Calculations on the SrAg2GaS4(1 0 0) surface (I-42m) (slab thickness = 10.1 Å) with PBEsol (remark: doubtful: the cells may differ in a second way, such as a distortion that only some of them made, so their differences needn't come from the stated change) yield a surface energy of 0.5 J/m2.

With r2SCAN+D3(BJ), we obtain for the HfTaCN(11-20) surface (P3m1) (slab thickness = 4.6 Å) a surface energy of 3.6 J/m2.

Calculations on the (11-20) surface of MnSe (P63/mmc) (3.8 Å film) with r2SCAN (remark: not the ground state; doubtful: it includes the strain energy of another functional's geometry) yield a surface energy of 0.2 J/m2.

With r2SCAN+SOC, we obtain for the Ca2PdIn(1 1 0) surface (P4/mmm) (slab thickness = 9.9 Å) a surface energy of 0.7 J/m2.

Calculations on the Ca3Pt2In3(10-10) surface (P-62m) (slab thickness = 6.4 Å) with HSEsol (remark: doubtful: it includes the strain energy of another functional's geometry) yield a surface energy of 1.0 J/m2.

With PBEsol, we obtain for the (100) surface of Sr2Mn3As2O2 (I4/mmm) (7.8 Å film) a surface energy of 1.2 J/m2.

Calculations on the (100) surface of SrCrMn2F8 (Cmmm) (10.5 Å film) with SevenNet-l3i5 (machine-learned potential) (remark: not the ground state) yield a surface energy of 0.4 J/m2.

With r2SCAN, we obtain for the rhenium ditelluride(0 0 1) surface (Pa-3) (slab thickness = 13.1 Å) a surface energy of 0.6 J/m2.

With optB88-vdW, we obtain for the Sr3In4Ga2(0 1 0) surface (C2/m) (slab thickness = 7.3 Å) (remark: doubtful: it includes the strain energy of another functional's geometry) a surface energy of 0.7 J/m2.

With r2SCAN+rVV10, we obtain for the (110) surface of Ba4SrAu5 (P4/mmm) (11.0 Å film) (remark: doubtful: it includes the strain energy of another functional's geometry) a surface energy of 0.7 J/m2.

With HSE06, we obtain for the (11-20) surface of Ti2V4W3 (P-3m1) (8.7 Å film) (remark: doubtful: it includes the strain energy of another functional's geometry) a surface energy of 2.7 J/m2.

With r2SCAN+rVV10, we obtain for the Y3CoAl3Sn2(10-10) surface (P-62m) (slab thickness = 12.4 Å) a surface energy of 1.3 J/m2.

Calculations on the Pb2SnS2Te(10-10) surface (P-3m1) (slab thickness = 3.7 Å) with PBEsol (remark: doubtful: the cell's symmetry or starting geometry may have kept it from a lower structure) yield a surface energy of 0.5 J/m2.

With PET-MAD-S 1.6 (machine-learned potential), we obtain for the MgLa2Zn(1 1 0) surface (Fm-3m) (slab thickness = 10.7 Å) a surface energy of 0.8 J/m2.

Calculations on the CoI2O6(1 0 0) surface (P21) (slab thickness = 10.8 Å) with LDA+U (remark: doubtful: it includes the strain energy of another functional's geometry) yield a surface energy of 0.9 J/m2.

Calculations on the RaAg2SnSe4(1 0 0) surface (I222) (slab thickness = 10.5 Å) with r2SCAN+SOC (remark: doubtful: it includes the strain energy of another functional's geometry) yield a surface energy of 0.4 J/m2.